| Compound | Space group | Method | Remark | Formation energy [eV atom⁻¹] |
|---|---|---|---|---|
| Li2HgSnTeSe3 | Cm | r²SCAN+SOC | doubtful: it includes the strain energy of another functional's geometry | -0.75 |
| LaPd2Au | P4/mmm | RPA@r²SCAN | - | -0.69 |
| ZrVWSi6 | Fmm2 | DFT-LDA | - | -0.41 |
| AgO2Sr | P4/mmm, no. 123 | HSE06 hybrid DFT | doubtful: it includes the strain energy of another functional's geometry | -1.39 |
| I6K2Te | Fm-3m, no. 225 | HSE06 hybrid DFT | - | -0.87 |
| Ga3Hf2Rh6Zr | Immm, no. 71 | AM05 | doubtful: it includes the strain energy of another functional's geometry | -0.92 |
| AgAuSr | P-6m2, no. 187 | rSCAN | doubtful: it includes the strain energy of another functional's geometry | -0.55 |
| CdHg2S2SeTeZn | Pm, no. 6 | WC | doubtful: it includes the strain energy of another functional's geometry | -0.34 |
| AlClBr2 | P1 | vdW-DF3-opt1 | - | -1.53 |
| Ba2TaS2Se2 | I4/mmm | HSE06 hybrid DFT | - | -1.78 |
| FeNiRh | I4mm, no. 107 | RPA@PBEsol | doubtful: it includes the strain energy of another functional's geometry | 0.00 |
| NaLiS | F-43m | mBEEF | - | -1.33 |
| Hg2MgSe6Zn3 | P3m1, no. 156 | r2SCAN meta-GGA | - | -0.72 |
| BrF4Na5 | I4/m, no. 87 | DFT (PBEsol) | - | -2.39 |
| MoS8Ta2W | P1, no. 1 | optB88-vdW | doubtful: it includes the strain energy of another functional's geometry | -1.15 |
| AlAu2Zr | P4/mmm, no. 123 | r2SCAN meta-GGA | - | -0.51 |
| AgCu4Pt4Ti | Pmmm, no. 47 | BLYP | doubtful: it includes the strain energy of another functional's geometry | -0.28 |
| As2Ga4NP | R3m, no. 160 | r2SCAN meta-GGA | - | -0.28 |
| OSc3Sn | Pm-3m, no. 221 | DFT-LDA | - | -1.79 |
| Ag2CdGeSe2Te2 | Fmm2, no. 42 | r2SCAN meta-GGA | - | -0.27 |
| Au3Ga4Pt | P4/mmm, no. 123 | DFT-LDA | doubtful: it includes the strain energy of another functional's geometry | -0.16 |
| BiKO6Sn2 | P4mm, no. 99 | DFT-LDA | doubtful: it includes the strain energy of another functional's geometry | -1.84 |
| TaRhPt | P63/mmc | MS-PBEl | - | -0.60 |
| Mg4Se5Zn | I4/m, no. 87 | HSE06 hybrid DFT | - | -1.23 |